First-principles data

* Ga₃PSb₂ (space group P3m1), 4.5 GPa: r²SCAN+D3(BJ) volume 24.0 Å³ per atom
* ordered Hg₀.₅Zn₀.₅Se (space group P3m1), uniaxial strain ∥ [0001]: +2%: DFT-PBEsol volume 25.8 Å³ per atom